Tricarbonyl(cycloheptatriene)molybdenum adsorbed on a full inhibitor layer of ethanol (bound by EtOH + OH* → C2H5O* + H2O; 5.4 per nm²), less one molecule per cell, on amorphous Al2O3 with 7.2 OH per nm² (1.11 nm² cell) was studied in ωB97M-V//r²SCAN+rVV10 (remark: not checked against measurements; one patch of a glass that a learned potential made; the slab has a lower form), where its E_ads of the molecule (negative = bound) equals -1.02 eV.